r2SCANh gives Zn3TeSe2 [#9] a static k value of 9.6.
r2SCAN gives Mg2Pd [Fd-3m] a bulk elastic modulus of 75 GPa.
r2SCAN+rVV10 predicts that Cu2ZnGeTe4 [#82] has a magnetic moment of 0.00 Bohr magnetons per atom.
perturbation theory (r2SCAN) gives CdZnSeS [#160] an ε_inf specified in the AMSET settings of 6.0.
r2SCAN predicts that Zr6ZnPb2 [P-62m] has a cell volume per atom of 22.7 Å³/atom.
r2SCAN predicts that PbTaSe2 [#187] has a ρλ of 21.3 10⁻¹⁶ Ω m², a (ρλ)_min (best transport axis) of 16.4 10⁻¹⁶ Ω m², a ρλ figure of merit along the least favorable axis of 52.2 10⁻¹⁶ Ω m² and a current spin polarization (I_maj − I_min)/(I_maj + I_min) of 0.00 %.
r2SCAN+rVV10 gives Ag2HgSnSe3S [#8] a magnetic moment of 0.00 Bohr magnetons per atom.
HSE06+D3 predicts that MgCdSn2P4 [#82] has a formation enthalpy of -0.25 eV/atom.
r2SCAN+rVV10 predicts that Sr3ScRhO6 [#167] has a theoretical density of 5.70 g/cm³, a formation energy with respect to competing phases of -58 meV/atom and a cohesive energy of 5.89 eV/atom.
r2SCAN predicts that gahnite (ZnAl2O4) has an optical dielectric constant calculated with r2SCAN of 3.22.
Boltzmann equation in r2SCAN+rVV10 predicts that HgInAsSe [#160] has an off-diagonal share of the phonon thermal conductivity at room temperature (r2SCAN including dispersion interactions) of 4.07 % and a mean relative phonon linewidth at room temperature (dispersion-corrected r2SCAN) of 4.4 %.
r2SCAN predicts that ScFeCo2 [#225] has a formation enthalpy of -0.19 eV/atom.
r2SCAN predicts that Ga2AsSe [#123] has a shear modulus of 50 GPa and a Young's modulus (Y) of 123 GPa.
HSE06 predicts that BaSiF6 [#166] has a calculated VBM–CBM gap of 10.16 eV.
r2SCAN predicts that Lu3HfAs4 [#65] has a cell volume per atom of 21.8 Å³/atom.
r2SCAN gives Cr3MnGa2 [#99] a calculated VBM–CBM gap of 0.00 eV.